DFT results

TaNb₂C₃ in No. 164, neutral C vacancy (next to 3 Nb and 3 Ta), 24-atom cell, from the pure elements by GGA-PBE -> E_f 0.53 eV
NaLi₆Sc in No. 166, (10-10) face, 4.3 Å film by PET-OMat-S (machine-learned potential) -> surface energy σ 0.53 J/m^2
Zn₂SSe in No. 156, (11-20) face, 5.9 Å film by HSE06@PBE -> ionization energy 6.80 eV
chalcopyrite CuInSe2 in I-42d, (110) surface, 6.1 Å film by GGA-PBEsol -> surface energy σ 0.39 J/m^2